DFT results

[HSE06] oxygen interstitial (O_i) in a-InGaZnO4 quenched at a rate of 270 K/ps, at a site where it rests at charge 0 as a peroxide ion, with O bonded to Zn at 2.02 Å, Ga at 2.06 Å, and O bonded to Ga at 1.98 Å, Zn at 2.03 Å (remark: a learned potential made the glass; not checked against measurements, and a related check on crystals missed; a single hole may be bound too weakly; one site in one model; includes a lasting rearrangement of the glass): correlation energy U including structural relaxation = -0.25 eV
[RPBE//r2SCAN+rVV10] (01-12) GaF3 at the fivefold site, reaction Ga* + F* + Zn(C2H5)2(g) → Ga(C2H5)* + ZnF(C2H5)(g) at a top Ga atom (originally bonded to 5 F), 2.01 nm² cell (remark: not checked against measurements; a state may be metastable): reaction energy of ligand uptake = 0.50 eV
[r2SCAN+rVV10] amorphous Al2O3 with 7.2 OH/nm², reaction O-H* + Ru(EtCp)(NC4H4) → O-Ru(NC4H4)* + EtCpH (Ru(EtCp)(NC4H4) = (ethylcyclopentadienyl)(pyrrolyl)ruthenium), 1.11 nm² cell (remark: not checked against measurements; one patch of a glass that a learned potential made; the slab has a lower form): final-state energy with products adsorbed, relative to reactants at infinite separation = 0.11 eV, overall energy change of reaction from isolated reactants to isolated products = 1.87 eV, annealed-surface reaction energy, separated reactants to separated products = 1.46 eV, energy cost of desorbing the volatile by-product = 1.76 eV
[ωB97X-D3(BJ)] gaseous W(CO)4(OH2), name: aquatetracarbonyltungsten: vibrational zero-point energy = 1.599 eV
[PBE0-D3(BJ)//ωB97X-D3(BJ)] the gas-phase protolysis TiI4 + H2O2 → Ti(OOH)I3 + HI (remark: the same calculation in ωB97M-V missed its lab check on activation energies): enthalpy of the singlet transition state relative to the separated reactants at 298 K = 0.0 kJ mol⁻¹
[RPBE at r2SCAN's lattice] monoclinic gallia, indium–hydrogen defect pair (In_Ga–H_i), charge +1, at a 6-fold site of Ga, C1 symmetry, local vibrational mode: the 2nd highest of 3, a bend or wag of H across its bond to O: harmonic wavenumber for a supercell of 80 lattice sites with single-k-point sampling = 1240 cm⁻¹
[PBE0-D3(BJ)/SMD//B3LYP-D4 with 12 explicit outer waters] the aqueous equilibrium [Ga(H2O)6]³⁺ + C2O4²⁻ ⇌ [Ga(C2O4)(H2O)4]⁺ + 2 H2O, ligand, in any protonation state: oxalate (remark: the same calculation in ωB97M-V/SMD missed its lab check; the method's mean absolute error on like measurements is 2.2 log units): log10 of the complex formation constant at 25 °C = 13.2
[r2SCAN+rVV10] Ge(100)-(2×1), with one H on each dimer atom, band of the antisymmetric deformation of CH3 bonded to Si (6 modes per cell) at the reacting site after the step Ge-H* + SiMe3(NMe2) → Ge-SiMe3* + HNMe2, 1.3 nm² cell (remark: the product may have lower forms): harmonic frequency ω of the band's lowest-frequency mode = 1426 cm⁻¹, ω_harm (highest mode of the band) = 1450 cm⁻¹
[r2SCAN+rVV10] ilmenite-type CdTiO3, stress-free, space group R-3 (remark: not checked against measurements; the ilmenite-type cell's phonons weren't tested): min(a, b, c) = 5.236 Å, middle value of the three lattice constants = 5.236 Å, maximum cell edge length, max(a, b, c) = 14.794 Å, V per formula unit = 58.54 Å^3, largest deviation of an atom from its ideal position = 0.03 Å
[RPBE + defect scattering theory] nickel monoaluminide (NiAl) (space group No. 221), antimony on the aluminum site (Sb_Al) (remark: not checked against measurements): Δρ_0/c in the dilute limit = 1.91 μΩ cm per at.%
[PBE0-D3(BJ) on r2SCAN+rVV10 geometries] H-containing amorphous SiBCN (8 at.% H, simulated as Si28B24N54C8H10), reaction Si-C + NH3 → Si-NH2 + H-C of one molecule with one Si-C bond, at one 1.93 Å bond picked for a low transition state, with the attacked Si bonded to 3 N and 1 C, and the leaving C to 2 B and 2 Si at angles of 95°, 112° and 129° to the bond (remark: barely checked against measurements; the glass is a bond-switching model; this glass's gap and easiest reactions may be those of defects; probably about 0.2 eV too low, to judge by coupled cluster on molecules): energy of the activated complex relative to the free gas and the bare glass = 0.21 eV, energy barrier relative to the most stable pre-reaction complex at the bond = 1.08 eV
[ωB97X-D3(BJ)] oxidative-addition intermediate for RhCl(CO)(g) + SiH4(g) → RhH(SiH3)Cl(CO)(g), triplet, with both the old and the new bonds, off the path: ΔS(298 K, 1 bar) relative to separated reactants = -121.1 J/(mol K), internuclear distance R(Rh–H) of the additional bond between the two reactant fragments = 1.93 Å, MBO(Rh–H) for the additional bond between reactants 1 and 2 = 0.25, Hirshfeld charge of the first reactant fragment = -0.10 e, net unpaired spin population on the atoms from the first reactant = 1.77